Simulation summary

As3 Be2 Cs1 Mn2 (P4mm) was studied in r2SCAN+rVV10, where its lead of the best altermagnetic order over the best other equals -0.1 meV per magnetic atom, its mean altermagnetic splitting equals 0.211 eV and its largest altermagnetic splitting equals 0.74 eV.

Within r2SCAN+U, potassium nickel trichloride (Imma) is found to have a lead of the best altermagnetic order over the best other of 29.4 meV per magnetic atom.

Within PBE+U, rutile manganese dioxide is found to have a lead of the best altermagnetic order over the best other of 4.3 meV per magnetic atom, a mean altermagnetic splitting of 0.077 eV and a largest altermagnetic splitting of 0.63 eV.

LiMnCl3 (R3c) was studied in r2SCAN+U, where its lead of the best altermagnetic order over the best other equals 8.1 meV per magnetic atom.

rutile manganese difluoride was studied in r2SCAN+U, where its lead of the best altermagnetic order over the best other equals 5.1 meV per magnetic atom.

F12 Fe3 Ga1 (R-3c) was studied in GGA-PBEsol, where its lead of the best altermagnetic order over the best other equals 57.8 meV per magnetic atom, its mean altermagnetic splitting equals 0.001 eV and its largest altermagnetic splitting equals 0.01 eV.

B1 Mn1 O3 (Pnma) was studied in GGA-PBEsol, where its lead of the best altermagnetic order over the best other equals 1.6 meV per magnetic atom, its mean altermagnetic splitting equals 0.080 eV, its largest altermagnetic splitting equals 0.41 eV and its spin polarisation of a current along its best direction equals 58 %.

Within PBE+U, cobalt(III) fluoride (C2/c) is found to have a lead of the best altermagnetic order over the best other of 42.2 meV per magnetic atom, a mean altermagnetic splitting of 0.048 eV and a largest altermagnetic splitting of 0.24 eV.